## Sc-Au compound ScAu3 [Pmmn, No. 59], (100) slab, ScAu3 termination above ScAu3
r2SCAN meta-GGA results
surface energy σ: 1.15 J/m^2

## Ca2B6O11 [P21/c], interstitial Ca
r2SCAN with HSE06 band edges results
emission FWHM at room temperature for hole capture in charge state +1: 1.08 eV

## barium scandium telluride BaSc2Te4 [Pnma, No. 62], Zr_Sc center, site 4c at 0.08 0.25 0.9, in the growth that favours it most
r2SCAN+rVV10 with HSE06 band edges results
defect formation energy of the +1 charge state for EF at the valence band edge: -0.51 eV
defect formation energy of the 0 charge state for EF at the valence band edge: 0.31 eV
defect formation energy of the -1 charge state for EF at the valence band edge: 1.85 eV

## Sn0.929Si0.071O2 [P42/mnm, No. 136], random substitutional alloy
r2SCAN meta-GGA results
mean separation between nearest-neighbor tin and oxygen atoms: 2.06 Å
mean separation between nearest-neighbor silicon and oxygen atoms: 1.85 Å

## (NH4)2VOF4 [Pna21, No. 33], (110) slab, H (out of NH2O) termination above NHO (out of NH2O) and HF
r2SCAN+U+rVV10 results
outward shift δz of outer H atoms with respect to mid-slab: -0.24 Å

## Na2MoO2F4·H2O [P212121, No. 19]
HSE06 hybrid DFT results
calculated electronic band gap of a single layer: 5.38 eV

## sodium platinum titanium oxide Na4Pt3TiO8 [C2/m, No. 12], F_O center, site 8j at 0.04 0.26 0.32
r2SCAN with HSE06 band edges results
N_unpaired (q = +1): 0.00
N_unpaired (q = 0): 1
N_unpaired (q = -1): 0.00

## Li2CdSiO4 [Pmn21, No. 31], (010) slab, Li2O2 termination above O, from the bulk band edges
HSE06 hybrid DFT results
electron affinity (EA): 2.53 eV

## Mg-Ag-Ga compound MgAg2Ga [Fm-3m, No. 225], (100) slab, a half-occupied layer of Ag termination above MgGa
r2SCAN meta-GGA results
outward shift δz of outer Ag atoms with respect to mid-slab: -0.32 Å

## Lu(OH)2Br [P21/m, No. 11]
r2SCAN+rVV10 results
formation enthalpy: -2.18 eV atom⁻¹

## NiTi3S6 [R-3], neutral Ni vacancy, Ni-rich
r2SCAN meta-GGA results
defect formation enthalpy ΔHf: 0.47 eV

## magnesium ruthenium hydride Mg2RuH6 [Fm-3m, No. 225], (110) slab, a half-occupied layer of H termination above Mg2RuH2, from the bulk band edges
r2SCAN meta-GGA results
electron affinity (EA): 2.90 eV

## Zr3C2N [P-3m1, No. 164], (0001) slab, a half-occupied layer of N termination above Zr
r2SCAN meta-GGA results
outward shift δz of outer N atoms with respect to mid-slab: -0.36 Å

## barium silver arsenide BaAgAs [P63/mmc, No. 194], V_Ag center
r2SCAN+rVV10 with HSE06 band edges results
transition level ε(0/-) measured from the VBM: 0.01 eV
transition level ε(0/-) measured down from the CBM: 0.68 eV

## BiAl(BO3)2 [C2, No. 5], (10-1) slab, O termination above O, from the bulk band edges
HSE06 hybrid DFT results
IP: 9.24 eV

## A15 Zr3Sn [Pm-3n], (100) surface, ending in half a plane of Zr over Zr2Sn
r2SCAN meta-GGA results
surface energy σ: 1.56 J/m^2

## BaBiSbO6 [P-31c, No. 163], Sn_Bi center, in equilibrium with the phases into which the crystal would decompose
r2SCAN with HSE06 band edges results
remark: further charges may be stable
defect formation energy of the 0 charge state for EF at the valence band edge: 1.22 eV
defect formation energy of the -1 charge state for EF at the valence band edge: 2.94 eV

## BiSb3Te6 [R-3m, No. 166], (0001) slab, 4 Te termination above BiSb3, from the bulk band edges
r2SCAN+rVV10 results
electron affinity (EA): 4.40 eV

## Zr(O0.875S0.125)2 [P21/c, No. 14], random substitutional alloy
r2SCAN meta-GGA results
remark: The cell didn't keep the structure that is given, since its atoms moved up to 1.0 Å from their sites, so its values are those of a distorted form
formation enthalpy: -3.36 eV atom⁻¹

## silver antimonide Ag3Sb [Pmmn, No. 59], (100) slab, Ag3Sb termination above Ag3Sb
r2SCAN meta-GGA results
scalar surface stress ½ Tr f (positive if tensile): 1.9 N/m

## BiS2 [C2/m], (31-2) surface, ending in S over S and S, from the bulk band edges
HSE06 hybrid DFT results
electron affinity (EA): 3.81 eV

## Heusler TmAu2In [Fm-3m], (110) surface, ending in TmAu2In over TmAu2In
r2SCAN meta-GGA results
scalar surface stress ½ Tr f (positive if tensile): 2.1 N/m

## calcium cobalt phosphide Ca2Co12P7 [P-6, No. 174], (11-20) slab, CoP termination above P
r2SCAN meta-GGA results
E_vac − EF: 4.59 eV

## gillespite II (BaFeSi4O10), (001) slab, Ba termination above 2 O, from the bulk band edges
r2SCAN+U results
electron affinity (EA): -0.05 eV